DFT results

rev-vdW-DF2//r2SCAN+rVV10 gives the reaction Mo(NtBu)2(NMe2)2 → Mo(NtBu)2(NMe2)* + NMe2* (Mo(NtBu)2(NMe2)2 = bis(tert-butylimido)bis(dimethylamido)molybdenum) at a full inhibitor layer of acetylacetone (enol) (bound by Hacac → C5H7O2* + ½ H2; 3.3 per nm²) on bare (110) face of molybdenum (1.54 nm² cell) (remark: not checked against measurements; from a constrained structure, not a true saddle) an energy of the transition state with respect to the separated reactants of 5.02 eV, an activation barrier from the adsorbed state of 5.67 eV and a transition-state energy difference between the inhibited and uninhibited surfaces (inhibited − uninhibited, each at its best site) of 9.04 eV.
r2SCAN-D4//ωB97X-D3(BJ) predicts that the gas-phase dissociative electron attachment e⁻ + In(allyl)Me2 → InMe2⁻ + allyl (remark: not checked against measurements) has a minimum energy thermochemically required for the reaction at 0 K of 0.62 eV.